Simulation summary

When Ti3Co2IrAl6 in Cmmm is calculated with r²SCAN, the mean nearest-neighbour (NN) distance of iridium for a coordination number of 8 is 2.520 Å.
When Ti3CoIr2Al6 in Cmmm is calculated with r²SCAN, the mean nearest-neighbour (NN) distance of iridium for a coordination number of 8 is 2.549 Å.